With DD-PBE0 on HSE06 geometries, we obtain for a substitutional N dopant adjacent to a substitutional Pt dopant (N_Si–Pt_Si) in diamond cubic silicon (charge 0, spin 1/2, about C1 symmetry, nucleus: Si with 4 Si at 2.35 to 2.37 Å, 5.96 Å from the atom with the most spin) (remark: this charge is never the stable one; the isotropic part lacks core polarization) a ²⁹Si isotropic hyperfine coupling constant of -23.8 MHz and a ²⁹Si anisotropic HFCC A_aniso (A∥ = A_iso + 2A_aniso) of -3.36 MHz.